Compound & System & Method & Remark & Energy cost of dividing into two surface-bound clusters with 4 and 2 atoms [eV] \\
\hline
Sn_n (n = 6) on O-precovered W(110) (½ ML O in threefold hollows, 2×1 periodicity) & lowest form found, unreacted with the surface & DFT-PBEsol & the same calculation in r2SCAN+rVV10 missed its lab check; a larger cell may hold a lower, longer shape; the flat form isn't level & 0.13 \\
Mn_6 cluster on monolayer MoSe$_2$ & lowest form found, unreacted with the surface & HSE06+D3(BJ)//r²SCAN+rVV10 & the same calculation in r2SCAN+rVV10 missed its lab check; rests on an intact structure that is metastable against reacting with the surface; the program warned about an electronic state; its magnetic state differs between methods & 1.23 \\
a 6-atom Al cluster on bare Si(100), with buckled dimers (p(2×2)) & lowest form found, unreacted with the surface & r²SCAN+rVV10 & this method missed its lab check; the flat form isn't level & -0.64 \\